At the HSE06 level, Sr2Ag2In (P4/mbm) shows a near-Fermi-level density of states (DOS, window half-width ≈ 0.2 eV) of 0.448 states/eV per atom.
According to HSE06, the (100) surface plane of Ir3RhAl4 (I4/mmm) (10.6 Å thick film) (remark: doubtful) has a near-Fermi-level density of states (DOS, window half-width ≈ 0.2 eV) of 0.237 states/eV per atom.
According to HSE06, the (10-10) surface plane of Sc2ZrAl6 (P6/mmm) (19.9 Å thick film) has a near-Fermi-level density of states (DOS, window half-width ≈ 0.2 eV) of 0.348 states/eV per atom.
According to HSE06, the (001) surface plane of NiAuSn3 (P21/c) (8.4 Å thick film) has a near-Fermi-level density of states (DOS, window half-width ≈ 0.2 eV) of 0.263 states/eV per atom.
At the PBEsol level, the (10-11) surface plane of 2H-elemental silver (8.8 Å thick film) shows a near-Fermi-level density of states (DOS, window half-width ≈ 0.2 eV) of 0.291 states/eV per atom.
At the r2SCAN+SOC level, BaCu2Ga5 (Immm) shows a near-Fermi-level density of states (DOS, window half-width ≈ 0.2 eV) of 0.310 states/eV per atom.
At the r2SCAN level, a (100) film of NbNiAs (about 9 Å thick, with Ge for the outermost As) shows a near-Fermi-level density of states (DOS, window half-width ≈ 0.2 eV) of 0.497 states/eV per atom.
At the PBEsol level, the (100) surface plane of TiPt5 (Cmmm) (7.7 Å thick film) shows a near-Fermi-level density of states (DOS, window half-width ≈ 0.2 eV) of 0.830 states/eV per atom.